According to r2SCAN, the (100) face of Ta4In (C2/m) (13.5 Å film) has a surface energy σ of 3.45 J/m2.
According to PBEsol, the (100) face of Ba3Sr2Ca (Cmmm) (16.6 Å film) has a surface energy σ of 0.39 J/m2.
At the PBEsol level, the (110) surface of half-Heusler LiZnAs (F-43m) (12.5 Å film) shows a surface energy σ of 0.59 J/m2.
According to r2SCAN, the (100) surface of Sc4Bi2O (I4/mmm) (10.7 Å film) has a surface energy σ of 1.06 J/m2.
At the HSE06 level, the (100) face of BaCaPt (P4/nmm) (11.8 Å film) (remark: doubtful: it includes the strain energy of another functional's geometry) shows a surface energy σ of 0.40 J/m2.
According to SCAN, the (010) surface of Ag2SiTe3 (Imm2) (6.5 Å film) (remark: doubtful: it includes the strain energy of another functional's geometry) has a surface energy σ of 0.22 J/m2.
According to HSE06, the (110) face of Sr2SiO4 (strontium orthosilicate) (P2_1/m) (7.7 Å film) has a surface energy σ of 1.05 J/m2.
At the MACE-MPA-0 (machine-learned potential) level, the (010) face of Y6BSe3S2 (C2/m) (11.7 Å film) shows a surface energy σ of 0.82 J/m2.
At the r2SCAN level, the (10-10) face of ScCo2 (P6_3/mmc) (4.1 Å film) shows a surface energy σ of 1.82 J/m2.
At the BLYP level, the (100) surface of BaPt4Si4 (I4/m) (4.2 Å film) (remark: doubtful: it includes the strain energy of another functional's geometry) shows a surface energy σ of 0.79 J/m2.
At the LDA level, the (001) face of Pd6NiIn5 (Immm) (19.4 Å film) (remark: doubtful: it includes the strain energy of another functional's geometry) shows a surface energy σ of 1.13 J/m2.
At the rev-vdW-DF2 level, the (11-20) face of AgCl (silver(I) chloride) (R3m) (4.2 Å film) (remark: doubtful: it includes the strain energy of another functional's geometry) shows a surface energy σ of 0.20 J/m2.
According to PBEsol, the (110) face of MgNbPt2 (P4/mmm) (6.1 Å film) has a surface energy σ of 2.10 J/m2.
According to SevenNet-l3i5+D3(BJ) (machine-learned potential), the (010) face of ordered Cd0.2Hg0.8Te (Imm2) (11.5 Å film) has a surface energy σ of 0.26 J/m2.
According to r2SCAN+SOC, the (001) face of CaMg4Au2 (P4_2/mnm) (8.9 Å film) (remark: doubtful: it includes the strain energy of another functional's geometry) has a surface energy σ of 0.92 J/m2.
At the SG4 level, the (10-10) face of CaMgAl (P-62m) (6.8 Å film) (remark: doubtful: it includes the strain energy of another functional's geometry) shows a surface energy σ of 0.99 J/m2.
According to HSE06, the (110) face of RhPt2Al3 (P4/mmm) (10.3 Å film) (remark: doubtful: it includes the strain energy of another functional's geometry) has a surface energy σ of 1.43 J/m2.
At the r2SCAN level, the (100) face of BaFeRhP2 (I-4m2) (3.8 Å film) shows a surface energy σ of 1.10 J/m2.
At the r2SCAN level, the (100) face of Pd4Au3Sn (I4/mmm) (8.4 Å film) shows a surface energy σ of 1.24 J/m2.
At the HSE06 level, the (110) face of NiB (nickel monoboride) (I4_1/amd) (4.1 Å film) (remark: doubtful: it includes the strain energy of another functional's geometry) shows a surface energy σ of 1.72 J/m2.
At the r2SCAN level, the (11-20) surface of LaCo2 (P6/mmm) (5.8 Å film) shows a surface energy σ of 1.40 J/m2.
According to HSEsol, the (010) surface of YIrSi (Pnma) (4.2 Å film) (remark: doubtful: it includes the strain energy of another functional's geometry) has a surface energy σ of 1.78 J/m2.
According to HSE06, the (10-10) face of TiTaAl (P6_3/mmc) (7.9 Å film) (remark: doubtful: it includes the strain energy of another functional's geometry) has a surface energy σ of 2.66 J/m2.
According to PET-OMat-S (machine-learned potential), the (10-11) face of IrPt (R-3m) (9.5 Å film) has a surface energy σ of 2.04 J/m2.
At the optPBE-vdW level, the (11-20) surface of Cd4ZnSe2Te3 (R3m) (4.4 Å film) (remark: doubtful: it includes the strain energy of another functional's geometry) shows a surface energy σ of 0.28 J/m2.
According to r2SCAN, the (0001) face of Cs2TaBr6 (P-3m1) (18.8 Å film) has a surface energy σ of 0.05 J/m2.
At the r2SCAN level, the (110) face of MgRuNiAl (F-43m) (4.2 Å film) shows a surface energy σ of 1.81 J/m2.
According to PBEsol, the (110) face of Ca2Sn2AsP (P4mm) (5.9 Å film) has a surface energy σ of 0.48 J/m2.
According to PET-OMat-S (machine-learned potential), the (100) face of BaCoO3 (barium cobaltite) (Cmcm) (11.4 Å film) has a surface energy σ of 0.52 J/m2.
According to N12, the (11-20) face of PtAg2Cu4 (R3m) (4.1 Å film) (remark: doubtful: it includes the strain energy of another functional's geometry) has a surface energy σ of 1.49 J/m2.
According to PET-MAD-S 1.6+D3(BJ) (machine-learned potential), the (110) surface of RaF2 (Fm-3m) (6.7 Å film) has a surface energy σ of 0.54 J/m2.
At the CHGNet 0.3.0 (machine-learned potential) level, the (001) face of CuCo2As2O8 (P-1) (18.7 Å film) shows a surface energy σ of 0.20 J/m2.